Mg2TiGeO6 [R3], neutral antisite Ge on the Mg sublattice (site 2 of 2), 40-atom supercell, referenced to the pure elements; AM05 (remark: doubtful: it includes the strain energy of another functional's geometry); formation enthalpy: 4.71 eV
Sb6SeTe8 [P1], neutral Sb vacancy (site 6 of 6), 30-atom cell, from the pure elements; PET-OMat-S (machine-learned potential); formation enthalpy: 1.69 eV
TiNbC2 [R-3m], neutral C vacancy, 28-atom supercell, referenced to the pure elements; PBE (remark: doubtful: it includes the strain energy of another functional's geometry); formation enthalpy: 0.25 eV
Bi3SbTe6, neutral Te vacancy (site 1 of 6) in a sheet, 20-atom supercell, referenced to the pure elements; LDA (remark: doubtful: it includes the strain energy of another functional's geometry); formation enthalpy: 1.40 eV